* wurtzite AlN, (11-20) facet, 9.4-Å-thick slab: AM05 surface energy σ 2.52 J/m2
* monoclinic SnSi<sub>5</sub>C<sub>6</sub> [Cm, no. 8]: SCAN (remark: doubtful: it includes the strain energy of another functional's geometry) formation energy -0.06 eV atom⁻¹